Calculated properties

- FeAsS (space group P21/c): r2SCAN C44 122 GPa, C55 111 GPa, C66 136 GPa, C15 13.4 GPa, C25 -17.4 GPa, C35 -26.6 GPa
- ZrCaO3 (space group Cmcm): r2SCAN C44 56.5 GPa, C55 50.7 GPa, C66 52.2 GPa
- Ca3SbAs (space group Pmmn): r2SCAN+rVV10 C11 88.2 GPa, C12 22.1 GPa, C13 39.1 GPa, C22 73.1 GPa, C23 19.1 GPa, C33 70.9 GPa
- Al3Sc4 (space group P6/mmm): r2SCAN C11 159 GPa, C12 44.0 GPa, C13 47.2 GPa, C33 103 GPa, C44 44.7 GPa
- BaCaLaSbO6 (space group P-1): r2SCAN C11 191 GPa, C12 119 GPa, C13 79.0 GPa, C22 189 GPa, C23 95.9 GPa, C33 205 GPa
- Ir3Mo2Mg (space group P4/mmm): r2SCAN C11 506 GPa, C12 83.9 GPa, C13 171 GPa, C33 312 GPa, C44 166 GPa, C66 98.7 GPa
- RhNbB3 (space group Cmcm): r2SCAN C44 178 GPa, C55 187 GPa, C66 172 GPa
- IrSr2C (space group Immm): r2SCAN+rVV10 C44 7.7 GPa, C55 5.5 GPa, C66 8.4 GPa